DFT results

formula & case & method & remark & result \\
\hline
gas-phase reaction Rh(acac)3 + H2O → Rh(OH)(acac)2 + Hacac & acac: acetylacetonato & ωB97M-V//PBE0-D3(BJ) & not checked against measurements; the saddle lies below the separated products; a lower saddle may have been missed; the barrier from the reactants' complex may be much higher & ΔH‡ (298 K), one step, relative to separated reactants 100.7 kJ/mol; Δ‡G (one step, 298 K, 1 bar, from separated reactants) 141 kJ/mol; Δ‡G (one step, 500 K, 1 bar, from separated reactants) 169 kJ/mol; Δ‡G (one step, 700 K, 1 bar, from separated reactants) 197 kJ/mol \\
vapor-phase conversion of Pt(CH$_3$)$_2$(CO)$_2$ and BH$_3$ into PtH(CH$_3$)(CO)$_2$ and BH$_2$CH$_3$ by exchange of ligands & - & CCSD(T)//ωB97X-D3(BJ) & not checked against measurements; its basis overbinds saddles with such heavy atoms, so the barrier is probably too low & enthalpic barrier at 298 K from infinitely separated reactants along the singlet reaction path 3.6 kJ/mol \\
gas-phase reaction SiH3Br → SiHBr + H2 & - & optB88-vdW//PBE0-D3(BJ) & the same calculation in ωB97M-V missed its lab check on main-group barriers & one-step enthalpy of activation, 298 K 231.7 kJ/mol \\
the gas-phase reaction Al(C2H5)2(hfac) → AlH(C2H5)(hfac) + C2H4 & hfac: hexafluoroacetylacetonate & ωB97M-V//PBE0-D3(BJ) & this method missed its lab check on main-group barriers & one-step enthalpy of activation, 298 K 218.0 kJ/mol \\
gas-phase reaction MoO2Br2 + SiH(OSiH3)3 → MoH(O)2Br + SiBr(OSiH3)3 & second reactant: a molecular model of a hydride; surface modeled: silica & r2SCAN-D4//ωB97X-D3(BJ) & not checked against measurements & enthalpic barrier at 298 K from infinitely separated reactants along the singlet reaction path 95.3 kJ/mol \\
gas-phase reaction ZnH(OiPr) → ZnH2 + Me2CO & - & ωB97M-V//PBE0-D3(BJ) & not checked against measurements & Δ‡H at 298 K (one step) 129.5 kJ/mol; Gibbs free energy of activation at 298 K and 1 bar (one step) 131 kJ/mol; Gibbs free energy of activation at 500 K and 1 bar (one step) 131 kJ/mol; Gibbs free energy of activation at 700 K and 1 bar (one step) 131 kJ/mol \\
gas-phase reaction PdCp(allyl) + HF → PdCpF + propene & - & ωB97M(2)//PBE0-D3(BJ) & not checked against measurements; the saddle lies below the separated products; the products need a change of spin; the barrier from the reactants' complex may be much higher & ΔH‡ (298 K), one step, relative to separated reactants 97.5 kJ/mol \\
gas-phase reaction Co(iPr-amd)2 → CoH(iPr-amd) + CH3CH(CH3)NC(CH3)NC(CH3)CH3 & iPr-amd: N,N'-diisopropylacetamidinate & rev-vdW-DF2//PBE0-D3(BJ) & the same calculation in ωB97M-V missed its lab check on main-group barriers; the saddle lies below the separated products & one-step enthalpy of activation, 298 K 136.2 kJ/mol \\
gas-phase reaction Al(nPr)3 → AlH(nPr)2 + propene & - & CCSD(T)//PBE0-D3(BJ) & the same calculation in ωB97M-V missed its lab check & Δ‡H at 298 K (one step) 119.5 kJ/mol \\
gas-phase reaction Sb(NEtMe)3 + H2O → Sb(NEtMe)2(OH) + HNEtMe & - & ωB97M-V//PBE0-D3(BJ) & not checked against measurements; the barrier from the reactants' complex may be much higher & ΔH‡ (298 K), one step, relative to separated reactants 25.6 kJ/mol; Δ‡G (one step, 298 K, 1 bar, from separated reactants) 73 kJ/mol; Δ‡G (one step, 500 K, 1 bar, from separated reactants) 104 kJ/mol; Δ‡G (one step, 700 K, 1 bar, from separated reactants) 136 kJ/mol \\
the gas-phase reaction Al(CH3CH(CH3)O)(CH3)2 + Si(OH)(NH2)3 → Al(CH3CH(CH3)O)(OSi(NH2)3)(CH3) + CH4 & second reactant: a molecular model of a silanol on nitride; surface modeled: silicon nitride & PW6B95-D3(BJ)//ωB97X-D3(BJ) & not checked against measurements & enthalpic barrier at 298 K from infinitely separated reactants along the singlet reaction path -31.0 kJ/mol \\
protonolysis reaction SiH$_2$I$_2$(g) + CH$_3$OH(g) → SiHI$_2$OCH$_3$(g) + H$_2$(g) & - & PBE0-D3(BJ)//ωB97X-D3(BJ) & the same calculation in ωB97M-V missed its lab check on activation energies & enthalpic barrier at 298 K from infinitely separated reactants along the singlet reaction path 104.6 kJ/mol \\
gas-phase reaction SnCl3(OiPr) → SnHCl3 + Me2CO & - & PBE0-D3(BJ) & not checked against measurements & Δ‡H at 298 K (one step) 176.3 kJ/mol; single-step entropy of activation, ΔS‡, at 298 K and 1 bar -9 J/(mol K) \\
gas-phase reaction Ta(OEt)5 + H2 → TaH(OEt)4 + EtOH & - & r2SCAN-D4//PBE0-D3(BJ) & not checked against measurements; the saddle lies below the separated products & ΔH‡ (298 K), one step, relative to separated reactants 104.6 kJ/mol \\
gas-phase reaction Si(CH3)2(N(CH3)2)2 + SiH(OSiH3)3 → SiH(CH3)2(N(CH3)2) + Si(OSiH3)3(N(CH3)2) & second reactant: a molecular model of a hydride; surface modeled: silica & r2SCAN-D4//ωB97X-D3(BJ) & not checked against measurements & enthalpic barrier at 298 K from infinitely separated reactants along the singlet reaction path 89.7 kJ/mol \\
the gas-phase reaction Ni(acac)2 + HF → NiF(acac) + Hacac & acac: acetylacetonato & ωB97M(2)//PBE0-D3(BJ) & not checked against measurements; the saddle lies below the separated products; a ground state's spin is unsure; the products need a change of spin; the barrier from the reactants' complex may be much higher & ΔH‡ (298 K), one step, relative to separated reactants 62.9 kJ/mol \\
gas-phase reaction CH3CH2OH + SiH(NH2)3 → H2 + Si(NH2)3(OCH2CH3) & second reactant: a molecular model of a hydride on nitride; surface modeled: silicon nitride & r2SCAN-D4//ωB97X-D3(BJ) & not checked against measurements & enthalpic barrier at 298 K from infinitely separated reactants along the singlet reaction path 87.8 kJ/mol \\
gas-phase oxidative addition Rh(acac)(cod) + HCl → RhH(acac)(cod)Cl & acac: acetylacetonate, cod: 1,5-cyclooctadiene & ωB97M-V//ωB97X-D3(BJ) & this method missed its lab check on activation energies & enthalpic barrier at 298 K from infinitely separated reactants along the singlet reaction path 58.5 kJ/mol \\
the gas-phase abstraction WCl5 + CH3 → WCl4 + CH3Cl & - & ωB97M-V//ωB97X-D3(BJ) & this method missed its lab check on activation energies; strong spin-orbit coupling is left out & enthalpy barrier at 298 K with respect to the free reactants on the triplet potential energy surface 12.2 kJ/mol \\
gas-phase reaction Sn(dmap)2 + H2O → Sn(OH)(dmap) + Hdmap & dmap: 1-dimethylamino-2-propoxo & ωB97M(2)//PBE0-D3(BJ) & not checked against measurements; the saddle lies below the separated products; the barrier from the reactants' complex may be much higher & ΔH‡ (298 K), one step, relative to separated reactants 37.3 kJ/mol \\
gas-phase reaction SiMe3(NHSiMe3) + HF → SiMe2F(NHSiMe3) + CH4 & - & ωB97M-V//PBE0-D3(BJ) & not checked against measurements; the barrier from the reactants' complex may be much higher & ΔH‡ (298 K), one step, relative to separated reactants 119.6 kJ/mol; Δ‡G (one step, 298 K, 1 bar, from separated reactants) 166 kJ/mol; Δ‡G (one step, 500 K, 1 bar, from separated reactants) 198 kJ/mol; Δ‡G (one step, 700 K, 1 bar, from separated reactants) 230 kJ/mol \\
formation of CH$_3$Si(CH$_3$)$_2$SiCl$_3$ from SiCl(CH$_3$)$_3$ and SiCl$_2$ via gas-phase insertion & - & CCSD(T)//ωB97X-D3(BJ) & the same calculation in ωB97M-V missed its lab check on activation energies & enthalpic barrier at 298 K from infinitely separated reactants along the singlet reaction path 56.2 kJ/mol \\
gas-phase reaction Si(nPr)4 → SiH(nPr)3 + propene & - & ωB97M-V//PBE0-D3(BJ) & not checked against measurements & Δ‡H at 298 K (one step) 343.3 kJ/mol; Gibbs free energy of activation at 298 K and 1 bar (one step) 344 kJ/mol; Gibbs free energy of activation at 500 K and 1 bar (one step) 343 kJ/mol; Gibbs free energy of activation at 700 K and 1 bar (one step) 341 kJ/mol \\
the gas-phase protolysis Pt(acac)2 + HI → Pt(acac)I + Hacac & Hacac: acetylacetone (enol), acac: acetylacetonate & PBE0-D3(BJ)//ωB97X-D3(BJ) & the same calculation in ωB97M-V missed its lab check on activation energies & enthalpic barrier at 298 K from infinitely separated reactants along the singlet reaction path 88.0 kJ/mol \\
gas-phase reaction MoOF4 + SiF(OH)(OSiH3)2 → MoO(OSiF(OSiH3)2)F3 + HF & second reactant: a molecular model of a silanol beside a fluoride; surface modeled: silica & PBE0-D3(BJ)//ωB97X-D3(BJ) (ωB97X-V for some structures) & not checked against measurements & enthalpic barrier at 298 K from infinitely separated reactants along the singlet reaction path 11.0 kJ/mol \\
the gas-phase reaction BCl3 + HF → BFCl2 + HCl & - & PBE0-D3(BJ) & not checked against measurements; the barrier from the reactants' complex may be much higher & ΔH‡ (298 K), one step, relative to separated reactants 54.2 kJ/mol; activation entropy ΔS‡ at 298 K and 1 bar, elementary step, referenced to the isolated reactants -135 J/(mol K) \\
gas-phase reaction CH3CH(CH3)NHCCH → CH3CHCH2 + CHCNH2 & - & r2SCAN-D4//PBE0-D3(BJ) & the same calculation in ωB97M-V missed its lab check on main-group barriers & one-step enthalpy of activation, 298 K 246.6 kJ/mol \\
gas-phase reaction VCl4 + HF → VFCl3 + HCl & - & ωB97M-V//PBE0-D3(BJ) & not checked against measurements; the barrier from the reactants' complex may be much higher & ΔH‡ (298 K), one step, relative to separated reactants 42.9 kJ/mol; Δ‡G (one step, 298 K, 1 bar, from separated reactants) 84 kJ/mol; Δ‡G (one step, 500 K, 1 bar, from separated reactants) 112 kJ/mol; Δ‡G (one step, 700 K, 1 bar, from separated reactants) 140 kJ/mol \\
gas-phase reaction HfEt4 → HfHEt3 + C2H4 & - & ωB97M(2)//PBE0-D3(BJ) & not checked against measurements; the saddle lies below the separated products & Δ‡H at 298 K (one step) 105.0 kJ/mol \\
gas-phase reaction MoO2Cl2 + C6H5OH → MoO(OC6H5)(OH)Cl2 & second reactant: a molecular model of a phenolic hydroxyl; surface modeled: an oxidised carbon mask, or a resist & PBE0-D3(BJ)//ωB97X-D3(BJ) & not checked against measurements & enthalpic barrier at 298 K from infinitely separated reactants along the singlet reaction path 61.8 kJ/mol \\
the gas-phase protolysis SiH2Cl2 + (CH3)2NNH2 → SiHCl2NHN(CH3)2 + H2 & - & CCSD(T)//ωB97X-D3(BJ) & the same calculation in ωB97M-V missed its lab check on activation energies & enthalpic barrier at 298 K from infinitely separated reactants along the singlet reaction path 145.7 kJ/mol \\
gas-phase reaction ScCp3 + H2O → ScCp2(OH) + CpH & - & PBE0-D3(BJ) & not checked against measurements; the reactants first form a complex; the barrier from the reactants' complex may be much higher & ΔH‡ (298 K), one step, relative to separated reactants -25.9 kJ/mol; activation entropy ΔS‡ at 298 K and 1 bar, elementary step, referenced to the isolated reactants -142 J/(mol K) \\